{"formula": "CH3C(CH)(CH3)NH2* + O* → CH3C(C)(CH3)NH2* + OH* on Ru(0001)", "xc": "r2SCAN+rVV10//rev-vdW-DF2", "remark": "not checked against measurements", "reaction energy relative to isolated adsorbed species, without coadsorbate interactions [eV]": 0.17}
{"formula": "Mo (110), bare", "case": "reaction AlEt3 → C6H14Al* + H* (by C-H scission; AlEt3 = triethylaluminium) at a full inhibitor layer of aniline (bound by aniline → C6H6N* + ½ H2; 2.6 per nm²), 1.54 nm² supercell", "xc": "r2SCAN+rVV10", "remark": "not checked against measurements; other bonds change too", "ΔE_rxn (separated reactants → adsorbed products) [eV]": 0.26}